DFT results

a mean-field microkinetic model on RPBE//rev-vdW-DF2 (worse than guessing on published processes) gives thermal ALD of Ru on Ru(0001) from Ru(dmpd)2, then H2O (doses: 10 Pa for 2 s then 100 Pa for 10 s, with 5 s purges, dmpd: 2,4-dimethylpentadienyl) (remark: this model missed its lab check; the model has no sink for the precursor's carbon, so any that stays limits growth; no growth of Ru; that may be false, as this functional puts deposition too far uphill) a net per-cycle Ru growth at 100 °C of 0.00 atoms/nm², a net per-cycle Ru growth at 200 °C of 0.00 atoms/nm², a net per-cycle Ru growth at 300 °C of 0.00 atoms/nm² and a net per-cycle Ru growth at 400 °C of 0.00 atoms/nm².